Simulation summary

At the r2SCAN level, Si at the Σ13 (320)[001] symmetric tilt grain boundary in fcc Cu (substituting for Cu, 4.34 solute atoms per nm²) shows a minimum Si-Cu distance of 2.25 Å, a Bader charge on the silicon solute of 0.20 e and a change in grain boundary normal expansion with respect to the clean boundary of 0.00 Å.
At the r2SCAN level, Si on the Al site at the (101)[010] symmetric tilt grain boundary of θ-CuAl2 (solute coverage 4.34 atoms/nm²) (remark: a lower structure of the clean boundary exists) shows a minimum Si-Cu distance of 2.45 Å, a minimum Si-Al distance of 2.55 Å, a Bader charge on the silicon solute of -0.67 e and a change in grain boundary normal expansion with respect to the clean boundary of -0.10 Å.